Simulation summary

[ωB97X-D3(BJ)] the gas-phase ligand exchange Nb(CH3)3Cl2 + BH3 → NbH(CH3)2Cl2 + BH2CH3: Nb–C bond distance (reacting bond, first reactant) = 2.13 Å, Mayer bond order of the reacting Nb-C bond in the first reactant = 1.13, Hirshfeld charge of Nb in the first reactant = 0.79 e, length of the reacting B–H bond in the second reactant = 1.20 Å, B–H Mayer bond order in the second reactant (reacting bond) = 0.98, charge on the boron centre in the second reactant by Hirshfeld partitioning = 0.18 e